Simulation summary

According to DFT (PBE), PbCdSSe in P63mc has a volume of 29.7 A^3/atom.